aqueous [Y(C2H3O2)2(H2O)5]⁺, tricapped trigonal prismatic, singlet, ligand bound by 4 carboxyl O; ligand, in any protonation state: acetate by ωB97M-V/SMD//B3LYP-D4 with no outer waters -> IAO charge on Y 1.41 e, mean intrinsic atomic orbital charge per acetate ligand -0.61 e, average intrinsic atomic orbital (IAO) charge per coordinated water molecule 0.16 e, charge of the most positive hydrogen atom in the intrinsic atomic orbital basis 0.430 e